Calculations on AgPd3AuSn (P1, #1) with GGA-PBEsol (remark: doubtful) yield a ΔE_mix vs. C2 Ag4AuSn and C2 Pd4AuSn of -24.66 meV per atom.